Calculated properties

harmonic transition-state theory on rev-vdW-DF2 predicts that the reaction NH2* → NH* + H* on Al/Cu-terminated θ-CuAl2(101) (remark: this method missed its lab check on barriers) has a log10(kf/s⁻¹) at 200 °C of 0.3, a log10(kf/s⁻¹) at 300 °C of 2.5, a log10(kf/s⁻¹) at 400 °C of 4.1 and a log10 of the reverse rate coefficient in s⁻¹ per surface site at 300 °C, for unit coverages of the reacting species of 1.8.